DFT results

vapor-phase conversion of BBr3 and SiH2Cl2 into BHBr2 and SiHBrCl2 by exchange of ligands
functional: r2SCAN-D4//ωB97X-D3(BJ)
remark: not checked against measurements
H(TS) − H(separated reactants) at 298 K on the singlet (S = 0) surface: 72.3 kJ/mol

a Ge dangling bond (backed by three O) with added F near the interface of GeO2 on Ge(111), 5.9 Å into the amorphous GeO2 from interface 2
functional: hybrid DFT (HSE06)
remark: one site in one model; its depth differs with its charge; the site was built around H, so may be tight; a lower structure may be missing; not checked against measurements
passivation reaction energy referenced to molecular F2 (EF at Ge mid-gap, negative = exothermic): -4.33 eV
reaction energy ΔE of defect + HF → passivated defect + 1/2 H2 (Fermi level at Ge midgap, negative when exothermic): -1.43 eV

CH2C(O)CHC(O)O* dissociation to CH2C(O)CHCO* + O* at the (100) surface of rhodium
functional: r2SCAN+rVV10//rev-vdW-DF2
remark: the same calculation in rev-vdW-DF2 missed its lab check
activation energy from the adsorbed reactant: 1.35 eV

the reaction HCHO* → HCO* + H* on Mo(110) precovered with 6.2 Br per nm², 1.12 nm² cell
functional: RPBE//rev-vdW-DF2
remark: not checked against measurements
reaction energy with each species adsorbed separately: -0.58 eV

non-crystalline In-Ga oxide of metal composition In:Ga = 3:1, O atom (bonded to 3 In and 1 Ga; 2.74 Å from the defect) at interstitial H (charge -1; as a hydroxyl; nearest metals Ga at 2.3 Å, Ga at 2.4 Å, In at 2.8 Å, In at 3.0 Å and In at 3.1 Å)
functional: DFT (r2SCAN)
remark: not checked against measurements; a learned potential made the glass; it may ionize in a larger cell; metals trap two of the electrons, and in HSE06 such forms are almost never as stable as charge +1; without the cell's charged background, about 0.2 eV higher per unit of positive charge; with the core hole its sign may differ
O 1s BE shift (initial state only) vs. mean O BE of the defect-free film: 0.01 eV
O 1s binding energy shift in the initial-state approximation, relative to the same atom without the defect: 0.05 eV

the aqueous cleavage of the Si-N bond of Si(CH2SiH3)(OH)2-NHSiH3 (a cluster model of SiCN) by OH⁻ with N(CH3)4⁺, 3 further explicit waters, etchant at 1 mol/L, its parts already together, associative path
functional: ωB97M-V/C-PCM//B3LYP-D4
remark: this method missed its lab check; ωB97M-V's Si-N barriers are far below those from measured etch rates
effective activation Gibbs energy at 25 °C (maximum rise above the lowest preceding minimum, reactants included): 77.3 kJ/mol
base-10 logarithm of the per-bond Eyring rate in s⁻¹ at 25 °C and a pre-associated etchant concentration of 1 mol L⁻¹: -0.7

bare wurtzite ZnO(10-10), reaction NH3 → NH2* + H* (dissociative adsorption), simulation cell of area 1.34 nm²
functional: HSE06-D3(BJ)//r2SCAN+rVV10
remark: r2SCAN+rVV10 missed its lab check on barriers
activation energy from the adsorbed state: 0.88 eV
barrier height measured from the separated reactants: -0.54 eV
reverse barrier: 0.11 eV

gas-phase dissociative ionization e⁻ + MnCp(CO)2(N2) → MnCp(CO)2⁺ + N2 + 2 e⁻
functional: ωB97M-V//ωB97X-D3(BJ)
remark: a ground state's spin is unsure
thermochemical threshold at 0 K: 7.33 eV

polar orthorhombic (Pca21) ZrO2 with Si on 3.12% of the cation sites and Ce on 3.12% of the cation sites, fully relaxed, one Zr30SiCeO64 SQS, uniform shift-across (SA) switching path through Pbcm, O passing through the cation planes
functional: HSE06 on r2SCAN+rVV10 geometries
remark: not checked against measurements
polarization reversal barrier: 169.0 meV per formula unit

clean anatase TiO2(101) surface, reaction AlMe2* → AlMe* + Me* (further dissociation; following AlMe3 → AlMe2* + Me*; the grafted Al is bonded to two O of the surface), surface supercell of 1.16 nm²
functional: ωB97M-V//r2SCAN+rVV10
remark: not checked against measurements
activation energy: 0.56 eV
reverse barrier: 0.11 eV

decomposition of surface-bound IrF6 to surface-bound IrF5 and F on Ir(111) with 5.8 coadsorbed CO per nm², A = 1.03 nm²
functional: rev-vdW-DF2
remark: this method missed its lab check on clean surfaces' barriers; it binds differently on the clean surface
ΔETS relative to the clean surface (gas-phase reference for both): 0.00 eV

silicon-I, Al_Si-N_Si complex, N↑ − N↓ equivalent to 0 μB at q = 0 and 1 μB at q = -1
functional: hybrid DFT (HSE06)
remark: such energies were too low in their lab check
vertical electron photoionization energy of the defect in charge state -1: 0.82 eV
classical (Franck-Condon) emission energy for radiative hole capture at charge -1: 0.32 eV